Simulation summary

| crystal | symmetry | functional | electronic density of states near the Fermi level (within about 0.2 eV) [states/eV per atom] | average electron speed at the Fermi level [10⁵ m/s] | polycrystalline shear modulus in the Voigt-Reuss-Hill approximation [GPa] | Hill-averaged Young's modulus [GPa] | elastic stiffness c11 [GPa] | elastic stiffness c12 [GPa] |
|---|---|---|---|---|---|---|---|---|
| NbRuNiAl | F-43m | DFT (PBEsol) | 0.989 | 2.854 | 35.60 | 101.3 | 224.2 | 213.7 |